Computed values

crystal & symmetry & system & functional & remark & result \\
\hline
NH2/H-terminated AlN(10-10), with one NH2 per surface Al and one H per surface N & - & reaction N-AlEt2* + NH2 → N-AlEt(NH2)* + Et (ligand's substitution by a radical; following N-H* + AlEt3 → N-AlEt2* + C2H6; the grafted Al is bonded to one N and one NH2 of the surface), 0.93 nm² simulation cell & r2SCAN+rVV10 & - & ΔZPE of reaction (separated reactants → separated products) 0.05 eV \\
non-crystalline In–Ga–Zn oxide with [In]:[Ga]:[Zn] = 1:3:2 & - & H atom (of a hydroxyl; nearest O at 0.971 and 2.04 Å; its O has Ga at 1.91 Å (which has 5 O), Zn at 2.07 Å (5 O)) at interstitial H (charge +1; as a hydroxyl; nearest metals Ga at 2.3 Å, Ga at 2.4 Å, Zn at 2.5 Å, Zn at 2.9 Å and Ga at 3.1 Å) & HSE06 on r2SCAN geometries & such values missed their lab check, which had only other elements; a learned potential made the glass; includes a lasting rearrangement of the glass & ²H quadrupolar coupling constant (C_Q) 0.278 MHz; η (EFG) 0.07 \\
hexagonal La2O3 & P-3m1 & zinc-on-lanthanum substitution (ZnLa), charge +2, spin 3/2, about C3v symmetry, nucleus: La with 7 O at 2.30 to 2.70 Å, 2.7 Å from the atom with the most spin, mean of 3 alike & r2SCAN on HSE06 geometries & a lower, rearranged state exists; the ground state is unsure & atomic spin population (Voronoi partitioning) 0.011 electrons \\
AlN in the flat-layer P6_3/mmc-type hexagonal structure (planarity imposed), with Sr on 8.33% and Si on 8.33% of cation sites & - & zero pressure, one Al40Sr4Si4N48 SQS & DFT-LDA & not checked against measurements & energy difference from the wurtzite phase, E − E_wurtzite 268.4 meV per formula unit \\
rutile GeO2 & P42/mnm & Mo on Ge's site, charge 0, spin 1, about D2h symmetry, nucleus: O with 3 Ge at 1.88 to 1.91 Å, 3.93 Å from the atom with the most spin, mean of 8 alike & r2SCAN on HSE06 geometries & - & eQV_zz/h at the ¹⁷O nucleus 7.81 MHz; atomic spin population (Voronoi partitioning) 0.001 electrons \\
V_O with added H near the a-SiO2/a-InGaZnO4 interface & - & within non-crystalline SiO2, 5.6 Å from interface no. 2 & r²SCAN & one site in one model; the passivant doesn't stay bonded at the defect; not checked against measurements & binding energy of H relative to interstitial H at 4.1 Å into the amorphous SiO2, positive for bound, EF at the a-InGaZnO4 VBM -0.86 eV; H binding energy relative to interstitial H 4.1 Å into a-SiO2, positive if bound, EF at midgap of a-InGaZnO4 -0.86 eV \\
a-Ga2O3 & - & O atom (bonded to 4 Ga; to 3 Ga without the defect; 2.78 Å from the defect) at an O vacancy (charge +2; the missing O was bonded to 3 Ga; nearest metals Ga at 1.9 Å, Ga at 2.2 Å, Ga at 2.9 Å, Ga at 3.0 Å and Ga at 3.2 Å) & r²SCAN & not checked against measurements; a learned potential made the glass; includes a lasting rearrangement of the glass; without the cell's charged background, about 0.2 eV higher per unit of positive charge; with the core hole its sign may differ & initial-state O 1s binding energy relative to the average for oxygen in the defect-free film 0.49 eV; ΔEB(O 1s, initial state) with respect to the same site in the defect-free cell 0.20 eV \\
uncharged 180° domain wall in an SnS-type monolayer of Ge2SSe (Ge and S above, Ge and Se below) & - & initialized with the wall between two rows, supercell of 10 cells with two walls & r2SCAN+rVV10 & not checked against measurements; the wall may be at a saddle, and functionals differ widely & domain-wall energy per unit length (negative when stripes are favoured) 173.53 meV/Å; wall width (steepest-slope definition, between rows) 3.2 Å; ratio of the peak polar displacement between domain walls to that of the monodomain layer 1.04 \\
gaseous GaC9H21S3 in the saturated vapor over solid Ga2(C3H7S)6 (C3H7S has SMILES CC(C)[S-]) & - & molecular crystal, s.g. P-1, 1 formula unit per primitive cell, hypothetical, aluminum-analogue packing, disorder resolved into an ordered model & r2SCAN-D4//rev-vdW-DF2 & the same calculation in rev-vdW-DF2 missed its lab check on differences between like compounds; melting and decomposition are ignored; this method overstates metal-organics' vapor pressures, on average over tenfold & equilibrium mole fraction at the temperature corresponding to a vapor pressure of 1 mmHg 0.27 \\
adsorbed I atom on the Si-terminated Mo3Si(110) surface precovered with 8.9 Cl atoms/nm² & - & periodic surface cell of 1.35 square nanometres & r2SCAN+rVV10//rev-vdW-DF2 & the same calculation in rev-vdW-DF2 missed its lab check on clean surfaces; the layer rearranges into a higher form than its reference, and a lower one may exist & ΔE_ads (negative for stable adsorption) -1.15 eV; change in adsorbate binding energy from the clean surface (positive = weakened, negative = strengthened) 1.40 eV \\
Al(CH3)* on Al3Ta(110) (Al-terminated) with 9.3 C per nm² pre-adsorbed & - & periodic surface cell of 1.4 square nanometres & rev-vdW-DF2 & the surface itself rearranges; the layer rearranges into a lower form than its reference; the layer has a lower arrangement that the search missed; the search may have missed a lower arrangement of the layer; may include a further rebuilding of the surface & shortest Al(adsorbate)–Al(surface) bond length 2.94 Å; Al–C bond length in the adsorbate 1.97 Å; C–H bond length in the adsorbate 1.10 Å \\
Ru(0001) with 1 ML of H in fcc sites & - & N atom (in C8H23N2Si; bonded to 2 C and Si) of reacted SiH2(NEt2)2 (turned into C8H23N2Si (with H from the slab, on Ru)), coverage 0.63 × 10¹⁴ cm⁻² & PBEsol ΔSCF on r2SCAN+rVV10 geometries & its lab check passed, but had no case like this; other products may be lower & BE(N 1s) relative to the Fermi edge with single-line experimental calibration 398.65 eV \\
m-ZrO2 & - & pair made of a fluorine-on-oxygen substitution and a scandium-on-zirconium substitution (FO–ScZr), S = 1/2 center of charge +1 and roughly C1 symmetry, on the O site coordinated by 3 Zr at 2.09 Å on average & PBEsol on HSE06 geometries & - & total net spin on fluorine atoms 0.01 electrons; total net spin on oxygen atoms 1.05 electrons; total net spin on scandium atoms -0.01 electrons; total net spin on zirconium atoms -0.05 electrons \\
gas-phase ligand exchange Mo((CH3)3CN)2(N(CH3)2)2 + SiH2Cl2 → MoH((CH3)3CN)2(N(CH3)2) + SiHCl2N(CH3)2 & - & - & ωB97X-D3(BJ) & - & entropy change from separated reactants to the transition state on the singlet potential energy surface at 298 K and 1 bar -230.5 J/(mol K); ZPE(TS) − ΣZPE(isolated reactants) for the singlet path 12.5 kJ/mol \\
polar orthorhombic (Pca21) Hf0.5Zr0.5O2 with Y on 3.12% of the cation sites and F on 1.56% of the anion sites & - & stress-free, one quasi-random Zr16Hf15YO63F cell & GGA-PBEsol & not checked against measurements & BH 212 GPa; shear modulus (Voigt–Reuss–Hill average) 106 GPa \\
non-crystalline In–Ga–Zn oxide with [In]:[Ga]:[Zn] = 1:4:1 & - & O atom (bonded to 2 Ga and 1 Zn; 3.33 Å from the defect) at an O vacancy (charge +2; the missing O was bonded to 2 Ga and 1 Zn; nearest metals Ga at 1.6 Å, Ga at 2.4 Å, Zn at 2.7 Å, Ga at 3.0 Å and Ga at 3.5 Å) & LAK on r2SCAN geometries & such values missed their lab check; a learned potential made the glass; includes a lasting rearrangement of the glass & nuclear quadrupole coupling constant C_Q of ¹⁷O 3.78 MHz \\